Computed values

crystal  case  functional  remark  coverage-induced shift of the transition-state energy from its clean-surface value, both relative to the gas phase [eV]
reaction Ru(chd)(CO)3* → Ru(CO)3* + chd* on Ru(0001) precovered with 3.8 NH per nm²  1.59 nm² cell, chd: 1,3-cyclohexadiene  RPBE//rev-vdW-DF2  the barrier may be too high, as the path starts above the reactants' lowest state; only an estimate, as no saddle converged; the clean surface's value is doubtful  0.44
MoCl5* → MoCl4* + Cl* on Mo(110) precovered with 23.2 B/nm²  slab area 1.12 × 10⁻¹⁴ cm² per cell  RPBE//rev-vdW-DF2  the clean surface's value is doubtful; the saddle is mainly another motion than the bond's breaking; it binds differently on the clean surface; further bonds break past the saddle  4.33
CH2* → CH* + H* on Ir(111) precovered with 5.8 I/nm²  slab area 1.03 × 10⁻¹⁴ cm² per cell  optB88-vdW//rev-vdW-DF2  the same calculation in rev-vdW-DF2 missed its lab check on clean surfaces' barriers; the saddle is mainly another motion than the bond's breaking; the clean surface's value is doubtful  0.45